GGA-PBE gives YReRh2Si2 [Cmmm, #65] a density of 9.041 g/cm3, an average nearest-neighbour interatomic distance of 2.556 Å, a unit-cell edge length a of 5.500 Å, a cell parameter along the b axis of 9.884 Å, a c of 3.629 Å and an average distance from the Rh site to its 8 nearest neighbors of 2.599 Å. GGA-PBEsol gives ScInN2 [Fd-3m, #227] a density of 6.575 g/cm3, an average nearest-neighbour interatomic distance of 2.261 Å and a unit-cell edge length a of 9.121 Å.